First-principles data

Formula & Symmetry & Functional & Permittivity at 633 nm (ε1) & Permittivity at 633 nm (ε2) \\
\hline
La5GeSe4 & I4/m & r²SCAN+rVV10 & 2.5 & 5.8 \\
VSiAs & P4/nmm & r2SCAN & 22 & 22 \\
tetragonal MoPt₆Zn & P4/mmm, No. 123 & r2SCAN & -0.99 & 48 \\
tetragonal BaRu₂Ga₂B & P4/mmm, No. 123 & r2SCAN & 5.4 & 14 \\
rhombohedral Y₅Sc₃S₈ & R-3m, No. 166 & r2SCAN & -6.9 & 1.9 \\
Zr6C3O2N & C2/m & r2SCAN & -9.7 & 8.2 \\
monoclinic In₅Ga₂Bi₅ & C2/m, No. 12 & r²SCAN+rVV10 & -22 & 24 \\
cubic HfRhPdIn & F-43m, No. 216 & r2SCAN & 2.3 & 7.6 \\
rhombohedral ScTiAs₂ & R-3m, No. 166 & r2SCAN & 6.4 & 13 \\
orthorhombic tantalum monohydride & Cccm, No. 66 & r2SCAN & -0.68 & 19 \\
cubic ScTiCo₄ & F-43m, No. 216 & r2SCAN & -5.5 & 26 \\
Mg4Pt3Au & P4/mmm & r2SCAN & -14 & 17 \\